Computed values

When lead dioxide (PbO2) [Pbca] is calculated with HSE06, the calculated minimum direct band gap is 0.38 eV.